Calculations on Pd5Sn3 in Pbam with PBE yield a crystallographic density D_x of 10.44 g/cm³, an energy above the lowest-energy combination of other phases of 54 meV/atom, an E_coh of 3.98 eV atom⁻¹ and a density of states at the Fermi level of 0.48 per eV per atom.

Calculations on cubic SiO2 (silicon dioxide) in F-43m with PBE yield a crystallographic density D_x of 1.36 g/cm³, an energy above the lowest-energy combination of other phases of 104 meV/atom and an E_coh of 6.28 eV atom⁻¹. As measured, SiO2 (phase not stated) has a density of 2.6 g/cm³ (not fused silica). As measured, SiO2 (α-tridymite) has a cohesive energy of 6.3675 eV per atom (0 K).

Calculations on monoclinic MnV5O6 in C2/m with r2SCAN+U yield a crystallographic density D_x of 5.51 g/cm³ and an energy above the lowest-energy combination of other phases of 29 meV/atom.

Calculations on orthorhombic K4Te2(CO3) in Pmmn with r2SCAN yield a crystallographic density D_x of 3.03 g/cm³, an energy above the lowest-energy combination of other phases of 104 meV/atom and an E_coh of 3.86 eV atom⁻¹.

With r2SCAN+rVV10, we obtain for Li3BN2 in P42/mnm a crystallographic density D_x of 1.80 g/cm³, an energy above the lowest-energy combination of other phases of -201 meV/atom and an E_coh of 4.44 eV atom⁻¹. As measured, Li3BN2 (α, tetragonal, P42212) has a density of 1.75 g/cm³ (experimental density).

With r2SCAN, we obtain for monoclinic Na2Ba2Ir2O9 in C2/c a crystallographic density D_x of 7.06 g/cm³, an energy above the lowest-energy combination of other phases of 15 meV/atom and an E_coh of 4.76 eV atom⁻¹.

Calculations on rhombohedral Cs3SbBr6 in R-3c with r2SCAN+rVV10 yield a crystallographic density D_x of 3.89 g/cm³, an energy above the lowest-energy combination of other phases of 28 meV/atom and an E_coh of 2.94 eV atom⁻¹.

With r2SCAN, we obtain for orthorhombic Na2Mo6O17 in Immm a crystallographic density D_x of 4.80 g/cm³, an energy above the lowest-energy combination of other phases of 50 meV/atom, an E_coh of 5.48 eV atom⁻¹ and a density of states at the Fermi level of 0.18 per eV per atom.

Calculations on Rb4I3Br in Cmmm with r2SCAN+rVV10 yield a crystallographic density D_x of 3.58 g/cm³, an energy above the lowest-energy combination of other phases of 7 meV/atom and an E_coh of 2.92 eV atom⁻¹.

Calculations on Rb2NbBr6Cl in Fd-3m with r2SCAN yield a crystallographic density D_x of 3.54 g/cm³, an energy above the lowest-energy combination of other phases of 29 meV/atom and an E_coh of 3.17 eV atom⁻¹.

With r2SCAN+U, we obtain for triclinic CoFeF6 in P-1 a crystallographic density D_x of 3.84 g/cm³ and an energy above the lowest-energy combination of other phases of 2 meV/atom.

Calculations on cubic Yb2Ni2O7 in Fd-3m with r2SCAN+U yield a crystallographic density D_x of 8.35 g/cm³ and an energy above the lowest-energy combination of other phases of 24 meV/atom.

With r2SCAN, we obtain for CsLaHf2S6 in P-31m a crystallographic density D_x of 4.12 g/cm³, an energy above the lowest-energy combination of other phases of 29 meV/atom and an E_coh of 5.46 eV atom⁻¹.

With r2SCAN, we obtain for PdAlS2 in P21/m a crystallographic density D_x of 4.41 g/cm³, an energy above the lowest-energy combination of other phases of 178 meV/atom, an E_coh of 4.14 eV atom⁻¹ and a density of states at the Fermi level of 0.31 per eV per atom.

With r2SCAN, we obtain for tetragonal NpZrCN in P4/nmm a crystallographic density D_x of 10.41 g/cm³, an energy above the lowest-energy combination of other phases of 14 meV/atom, an E_coh of 6.88 eV atom⁻¹ and a density of states at the Fermi level of 0.56 per eV per atom.

With r2SCAN, we obtain for tetragonal Na4RhH5 in I4 a crystallographic density D_x of 2.62 g/cm³, an energy above the lowest-energy combination of other phases of 78 meV/atom, an E_coh of 2.41 eV atom⁻¹ and a density of states at the Fermi level of 0.15 per eV per atom.

With r2SCAN, we obtain for B2 indium(III) antimonide a crystallographic density D_x of 7.29 g/cm³, an energy above the lowest-energy combination of other phases of 395 meV/atom, an E_coh of 2.33 eV atom⁻¹ and a density of states at the Fermi level of 0.55 per eV per atom. When InSb (cubic, F-43m) is measured, the density is 5.78 g/cm³. When InSb (zincblende, F-43m) is measured, the cohesive energy is 2.8 eV per atom.

With r2SCAN, we obtain for cubic HoAuSn in F-43m a crystallographic density D_x of 10.82 g/cm³ and an energy above the lowest-energy combination of other phases of -181 meV/atom.

Calculations on SrFeP in P63/mmc with r2SCAN yield a crystallographic density D_x of 4.45 g/cm³, an energy above the lowest-energy combination of other phases of 243 meV/atom, an E_coh of 3.90 eV atom⁻¹ and a density of states at the Fermi level of 0.68 per eV per atom.

With rev-vdW-DF2, we obtain for monoclinic BeSbO2F in P21 a crystallographic density D_x of 4.68 g/cm³ and an energy above the lowest-energy combination of other phases of 123 meV/atom.

With PBE, we obtain for tetragonal Pd6Se in P4/mmm a crystallographic density D_x of 10.44 g/cm³, an energy above the lowest-energy combination of other phases of 18 meV/atom, an E_coh of 3.65 eV atom⁻¹ and a density of states at the Fermi level of 0.65 per eV per atom.

With r2SCAN, we obtain for fcc gadolinium trihydride a crystallographic density D_x of 7.44 g/cm³, an energy above the lowest-energy combination of other phases of 57 meV/atom, an E_coh of 3.37 eV atom⁻¹ and a density of states at the Fermi level of 0.05 per eV per atom. As measured, GdH3 (P-3c1) has a density of 6.57 g/cm³.

With r2SCAN+rVV10, we obtain for tetragonal UAsN in I4/mmm a crystallographic density D_x of 10.09 g/cm³, an energy above the lowest-energy combination of other phases of -6 meV/atom, an E_coh of 5.94 eV atom⁻¹ and a density of states at the Fermi level of 0.71 per eV per atom.

With r2SCAN+rVV10, we obtain for Ba(OH)F·H2O in Cm a crystallographic density D_x of 4.29 g/cm³ and an E_coh of 4.27 eV atom⁻¹.

With r2SCAN, we obtain for tetragonal Li3Mn3CN2 in P4/nmm a crystallographic density D_x of 4.07 g/cm³, an E_coh of 3.84 eV atom⁻¹ and a density of states at the Fermi level of 0.241 per eV per atom.

Calculations on monoclinic Ba2Ir2CdIn3 in Cm with r2SCAN yield a crystallographic density D_x of 8.86 g/cm³, an E_coh of 3.76 eV atom⁻¹ and a density of states at the Fermi level of 0.48 per eV per atom.

With r2SCAN+U, we obtain for orthorhombic K2GeO3 (potassium metagermanate) in Cmc21 a crystallographic density D_x of 3.05 g/cm³. Measurements on K2GeO3 (phase not stated) find a density of 3.4 g/cm³ (294.65 K).

Calculations on cubic perovskite lithium barium fluoride with PBE yield a crystallographic density D_x of 5.09 g/cm³ and an E_coh of 4.88 eV atom⁻¹. When it is measured, the density is 5.237 g/cm³ (single crystal, 293 K, X-ray density).

With r2SCAN, we obtain for orthorhombic Mn3Sb2As in Cmcm a crystallographic density D_x of 6.63 g/cm³, an energy above the lowest-energy combination of other phases of 17 meV/atom, an E_coh of 3.23 eV atom⁻¹ and a density of states at the Fermi level of 0.42 per eV per atom.

Calculations on hexagonal Fr2Rb2OBr2 in P-62m with r2SCAN+rVV10 yield a crystallographic density D_x of 4.92 g/cm³ and an energy above the lowest-energy combination of other phases of 62 meV/atom.

Calculations on rhombohedral Ni3PbBiS2 in R-3m with r2SCAN yield a crystallographic density D_x of 8.81 g/cm³, an E_coh of 3.89 eV atom⁻¹ and a density of states at the Fermi level of 0.27 per eV per atom.

With r2SCAN+D4, we obtain for SCl6 in I-4 a crystallographic density D_x of 2.00 g/cm³ and an energy above the lowest-energy combination of other phases of 12 meV/atom.